r2SCAN+rVV10 gives amorphous Ge16Te63Se21 (remark: a learned potential made the glass; this method failed its lab check; its conductivities tend to be low) a harmonic Allen-Feldman heat conductivity at 300 K of 0.123 W/m·K and a thermal diffusivity a (T = 300 K) of 0.107 mm²/s.